DFT results

Compound, Symmetry, Functional, Volume [Å3/atom]
Ti3Si, "Pm-3m, #221", GGA-PBE, 15.7
BiCa, "P6_3/mmc, #194", GGA-PBEsol, 33.7
K3YB2O6, "Pnnm, #58", r²SCAN, 14.7
Bi2AgNaS4, "R-3m, #166", r²SCAN, 23.1